Computed values

Compound; Space group; Case; Method; Remark; Result
Au2Ca2Ba(010) slab; Cmc21, orthorhombic; 14.6 Å film; HSE03+SOC; -; calculated band gap E_g 0.00 eV
chalcopyrite AlGaAs2(110) slab; -; 18.0 Å film; HSE06; -; electron affinity (EA) 4.02 eV
Ga2TiMg; P4/mmm, tetragonal; neutral Ti_Ga, 32-atom cell; HSE06; -; electronic density of states near the Fermi level (within about 0.4 eV) 0.356 states/eV per atom
Ta4NbMo5; P4/mmm; (110) surface, 9.0 Å film; HSEsol; doubtful; electronic density of states near the Fermi level (within about 0.2 eV) 0.558 states/eV per atom